[HISS] Ca6NiAs2(10-10) surface in P-62m, film 6.8 angstroms in thickness: work function = 2.7 eV
[HSE06] Ba4Sr4Ca5(100) surface in I4/m, film 7.4 angstroms in thickness: work function = 2.3 eV